Computed values

Formula & Space group & System & Method & Result \\
\hline
Pd$_4$Au & Immm & under biaxial strain of +1.5% in the (010) plane & r2SCAN+SOC & density of states within about 0.2 eV of the Fermi energy 1.639 states/eV per atom \\
Ba$_2$Sr$_2$Mg$_4$Si$_3$Ge & I4mm & - & HSE06 hybrid DFT & ΔH$_f$ -0.48 eV atom⁻¹ \\